crystal, case, functional, remark, energy of the transition state relative to the gas-phase reactant [eV], "energy of the transition state less that on the clean surface, both relative to the gas [eV]"
the reaction Mo(CH2CHCH2)Cp(CO)2* → Mo(CH2CHCH)Cp(CO)2* + H* on Mo(110) precovered with 11.4 O per nm², 1.75 nm² cell, r²SCAN+rVV10//rev-vdW-DF2, "the same calculation in rev-vdW-DF2 missed its lab check on clean surfaces' barriers; the layer has a lower arrangement that the search missed; the layer rearranges into a higher form than its reference, and a lower one may exist", -1.60, 3.23